DFT results

With r²SCAN, we obtain for Sb substituting for Ge at the Lomer dislocation in cubic Ge (No. 227) (Burgers vector 1/2⟨110⟩, line along ⟨110⟩, glide plane (001), core structure: 5/7 ring, one defect per 16.1 Å of line) (remark: the crystal between the cell's cores is strongly sheared) a nearest-neighbor distance of Sb at the dislocation core, charge state +1 of 2.71 Å, a q_Löwdin(Sb) at the dislocation core, defect charge q = +1 of 0.28 e, a distance from the dislocation core center to the most stable site, q = +1 of 2.8 Å and a ΔV/V (Voronoi) of its most favorable site in the clean core (q = +1) of 22.3 %.